Simulation summary

With DFT-PBEsol, we obtain for trigonal LiTiTe₂ [P-3m1, trigonal] an E_f of -0.8 eV/atom.

With PBEsol+DMFT, we obtain for a neutral B vacancy (3-fold site) in orthorhombic MoMn₂B₄ [Immm, orthorhombic] (35-atom cell) a largest lasting magnetic moment of any d shell in the paramagnetic regime of 1.669 Bohr magnetons and a largest instantaneous d-electron local moment of 2.456 Bohr magnetons.

With MACE-MPA-0+D3(BJ) (machine-learned potential), we obtain for trigonal GaSiO₃ [P-31m, trigonal] an arithmetic mean of the Voigt and Reuss shear moduli of 65.25 GPa, a Young's modulus E in the Hill approximation of 170.3 GPa, an elastic tensor component C11 of 333.2 GPa, an elastic tensor component C12 of 109.0 GPa, an elastic tensor component C13 of 63.41 GPa and an elastic tensor component C33 of 214.7 GPa.

With hybrid DFT (HSE06), we obtain for a substitutional K impurity at the Ba site in orthorhombic BaSrGe₂ [Pmc2₁, orthorhombic] (1 in 8) an average DOS within approximately ±0.4 eV of the Fermi level of 0.239 states/eV per atom.

Calculations on orthorhombic Ta₂WMo₂ (010) [Fmm2, orthorhombic] (9.1 Å film) with r²SCAN+SOC yield an average DOS within approximately ±0.2 eV of the Fermi level of 0.697 states/eV per atom.

With DFT (r2SCAN), we obtain for cubic Nb₃Ga₂C (001) [P4₁32, cubic] (8.8 Å film) a surface energy γ of 2.6 J/m^2.

Calculations on a neutral Cu vacancy (site 1 of 3) in tetragonal Mg₄IrCu₃ [P4/mmm, tetragonal] (32-atom cell, from the pure elements) with r²SCAN-L (remark: doubtful: it includes the strain energy of another functional's geometry) yield a defect formation enthalpy ΔHf of 0.4 eV.

Calculations on orthorhombic MnAlSi [Pnma, orthorhombic] with DFT-PBEsol yield an arithmetic mean of the Voigt and Reuss shear moduli of 145.0 GPa, a Young's modulus E in the Hill approximation of 345.2 GPa, a Voigt-Reuss-Hill Poisson ratio ν_VRH of 0.190, an isotropic aggregate VP of 8.591 km s⁻¹ and a S-wave velocity of the polycrystalline material of 5.315 km s⁻¹.

Calculations on the (11-20) surface of YScCTe [P63mc] (7.3 Å film) with DFT-PBEsol yield an electron affinity of 3.2 eV.

With rigid-ion Morse (force field), we obtain for monoclinic Ba₃SrSn₂O₈ [Cm, monoclinic] (remark: doubtful) a S-wave velocity of the polycrystalline material of 2.792 km s⁻¹ and a Debye temperature from elastic constants of 367.6 K.

With DFT-PBEsol, we obtain for a substitutional Zr impurity at the Ti site (site 1 of 2) in rhombohedral Ti₂NbMo₃N₆ [R3, rhombohedral] (1 in 8) an average DOS within approximately ±0.4 eV of the Fermi level of 0.344 states/eV per atom.

With DFT-PBEsol, we obtain for orthorhombic GdYC₄ [Cmmm, orthorhombic] a net magnetic moment μ of 1.1 μB/atom.

With DFT (r2SCAN), we obtain for monoclinic Pb₂PdCl₆ (001) [P2₁/c, monoclinic] (12.1 Å film) an ionisation energy of 6.6 eV.

Calculations on a (010) film of Ca2VO4 (about 14 Å thick (on the ordered crystal's own axes), with Pb for the outermost Ca) with DFT-PBEsol yield a vacuum work function of 3.6 eV.

Calculations on a thin film exposing the (100) face of Ba₂Cu₂O₃ (about 13 Å thick (on the ordered crystal's own axes)) with DFT-PBEsol yield an ionisation energy of 3.4 eV.

Calculations on a neutral Sc-on-Zr antisite in tetragonal Sc₄ZrCu [P4/mmm, tetragonal] (24-atom cell, from the pure elements) with DFT-PBEsol yield a defect formation enthalpy ΔHf of 0.1 eV.

With DFT (r2SCAN), we obtain for the (100) surface of MoPt2 [Immm] (6.9 Å film) an average DOS within approximately ±0.2 eV of the Fermi level of 0.968 states/eV per atom.

With DFT (LDA), we obtain for Sn substituting for Bi in Ca4BiTe2I [I4/mmm] (1 in 4) (remark: doubtful: it includes the strain energy of another functional's geometry) a substitution energy of 1.7 eV.

With PBEsol+U, we obtain for KMnF3 [Pnma] (remark: not the ground state) a calculated largest spacing between adjacent energy levels near the Fermi level of 2.693 eV and a calculated energy gap between occupied and unoccupied states of 2.693 eV.

Calculations on a substitutional B impurity at the Si site in tetragonal AgAlSiO₄ [I-4, tetragonal] (1 in 5) with DD-PBE0 yield a calculated largest spacing between adjacent energy levels near the Fermi level of 3.703 eV, a calculated energy gap between occupied and unoccupied states of 1.314 eV, a net spin magnetisation per cell of 1 Bohr magnetons and a largest single-site spin moment (m_max) of 0.121 Bohr magnetons.

Calculations on CuAu-type LiBi (110) (16.5 Å film) with optB86b-vdW yield an average DOS within approximately ±0.2 eV of the Fermi level of 0.297 states/eV per atom.

Calculations on a neutral Ba vacancy in monoclinic BaInTaO₅ [C2/c, monoclinic] (32-atom cell) with DD-RSH-CAM yield a calculated energy gap between occupied and unoccupied states of 3.794 eV, a net spin magnetisation per cell of 2 Bohr magnetons and a largest single-site spin moment (m_max) of 0.731 Bohr magnetons.

With HISS, we obtain for orthorhombic NaO (010) [Immm, orthorhombic] (14.5 Å film) an ionisation energy of 5.4 eV.

With DFT (r2SCAN), we obtain for orthorhombic TiRh₆Au₂ [Immm, orthorhombic] a volumetric mass density of 13.32 g cm⁻³, a mean nearest-neighbor separation of 2.675 angstrom, a unit-cell parameter a of 3.853 angstrom, a unit cell dimension b of 8.271 angstrom, a lattice parameter c of 8.284 angstrom and a mean separation ⟨d⟩ between rhodium and its 12 closest neighbors of 2.748 angstrom.

With DFT (r2SCAN), we obtain for a substitutional Bi impurity at the Cd site (site 2 of 2) in rhombohedral Cd₂Zn₃Se₅ [R3m, rhombohedral] (1 in 6) a unit-cell parameter a of 4.109 angstrom, a lattice parameter c of 51.93 angstrom, a mean dopant–neighbour distance over the 4 closest atoms of 2.861 angstrom and a lattice volume change on a per-atom basis of 1.250 %.

With DFT-PBEsol, we obtain for CuAg5Al9 [C2] an average DOS within approximately ±0.4 eV of the Fermi level of 0.332 states/eV per atom and an energy relative to the composition-weighted average of Ag₂Al₃ and Cu₂Al₃ in their Immm forms of 9.822 meV atom⁻¹.

With DFT (r2SCAN), we obtain for hexagonal Ti₆SnGePt [P-6, hexagonal] an E_f of -0.6 eV/atom.

Calculations on In substituting for Ga (5-fold site) in Fr2Ga3 [Fmmm] (1 in 18) with hybrid DFT (HSE06) yield a calculated energy gap between occupied and unoccupied states of 0.145 eV.

Calculations on a neutral In-on-Ga antisite (site 2 of 2) in InGa4AlSb6 [P2] (24-atom cell, from the pure elements) with hybrid DFT (HSE06) (remark: doubtful: it includes the strain energy of another functional's geometry) yield a defect formation enthalpy ΔHf of 0.2 eV.

Calculations on trigonal Ba₂NH (11-20) [P-3m1, trigonal] (7.7 Å film) with WC (remark: doubtful: it includes the strain energy of another functional's geometry) yield a surface energy γ of 0.5 J/m^2.

Calculations on Nb2AgF12 [P-1] with SevenNet-0 (machine-learned potential) (remark: doubtful: it includes the strain energy of another functional's geometry) yield an E_f of -2.6 eV/atom.

Calculations on rhombohedral IrRh₂Pt (11-20) [R-3m, rhombohedral] (8.1 Å film) with SevenNet-0 (machine-learned potential) yield a surface energy γ of 2.1 J/m^2.